First-principles data

Formula, Space group, System, Method, Mean outward relaxation of the nearest neighbours around the defect [Å], max. displacement of host atoms [Å]
MgCd5S2Te4, P1, "Mg_Cd^{0} defect (site 3 of 5), 24 atoms/cell", r2SCAN meta-GGA, -0.054, 0.075
Cs2BrClF2, I4mm, "neutral Cl-on-Br antisite, 30-atom cell", r2SCAN meta-GGA, 0.105, 0.256
LaCuOTe, P4/nmm, "neutral La vacancy, 32-atom cell", r2SCAN meta-GGA, 0.266, 0.266
NbFeRh6, P4/mmm, "Fe_Nb^{0} defect, 32 atoms/cell", r2SCAN meta-GGA, -0.020, 0.022
AgMnSnSe4, Imma, "V_Mn^{0} defect, 28 atoms/cell", DFT (PBEsol), 0.043, 0.255
WMo2Ge3Si3, Cm, "V_Ge^{0} defect (next to 3 Mo, 5 Si and 2 W), 27 atoms/cell", r2SCAN meta-GGA, -0.032, 0.149
In5P2As2Sb, Cm, "Sb_In^{0} defect (next to 3 P and 1 Sb), 30 atoms/cell", r2SCAN meta-GGA, 0.102, 0.214
CaMg2AsSb, P3m1, "V_Mg^{0} defect (7-fold site), 45 atoms/cell", r2SCAN meta-GGA, -0.030, 0.269
Pb7SeTe6, I4/mmm, "Pb_Te^{0} defect (site 2 of 3), 28 atoms/cell", r2SCAN meta-GGA, 0.017, 0.227
CrMnRuSb, F-43m, "V_Mn^{0} defect, 32 atoms/cell", r2SCAN meta-GGA, -0.038, 0.178
PdAgTl2Cl6, Fm-3m, "Tl_Ag^{0} defect, 40 atoms/cell", r2SCAN meta-GGA, 0.042, 0.104
Zr4NbCN4, R3m, "V_N^{0} defect (site 1 of 4), 30 atoms/cell", r2SCAN meta-GGA, 0.071, 0.087
ZrIr5P, P4/mmm, "Ir_Zr^{0} defect, 28 atoms/cell", r2SCAN meta-GGA, -0.064, 0.086
Be2Cd2Zn3S7, Cm, "V_S^{0} defect (next to 1 Be, 1 Cd and 2 Zn), 42 atoms/cell", r2SCAN meta-GGA, -0.234, 0.856
Cs2Sb, Pnma, "V_Sb^{0} defect (11-fold site), 48 atoms/cell", r2SCAN meta-GGA, -0.016, 0.671
SnGe2Si4, R3m, "V_Si^{0} defect (site 2 of 8), 42 atoms/cell", r2SCAN meta-GGA, -0.363, 0.463
MgCdZn2Se4, Pmm2, "Zn_Cd^{0} defect, 32 atoms/cell", HSE06 hybrid DFT, -0.145, 0.159
MgLaSi2, I4_1/amd, "Mg_Si^{0} defect (3-fold site), 32 atoms/cell", r2SCAN meta-GGA, 0.115, 0.154
AgNi2GaF8, Cmmm, "Ga_Ni^{0} defect, 24 atoms/cell", r2SCAN meta-GGA, -0.136, 0.302
In3AlAs2Sb2, P1, "neutral Sb-on-In antisite (site 2 of 3), 32-atom cell", r2SCAN meta-GGA, 0.122, 0.192
EuRu2P2, I4/mmm, "neutral P-on-Ru antisite, 25-atom cell", DFT (PBEsol), 0.120, 0.455
AuAgIn, I4mm, "neutral Ag-on-Au antisite, 27-atom cell", r2SCAN meta-GGA, 0.005, 0.057
Pb3SnSe4, Pmn2_1, "Pb_Se^{0} defect (site 3 of 3), 32 atoms/cell", r2SCAN meta-GGA, 0.059, 0.388
Sr3VN3, Cmcm, "Vac_Sr^{0} defect (site 1 of 2), 28 atoms/cell", r2SCAN meta-GGA, 0.148, 0.231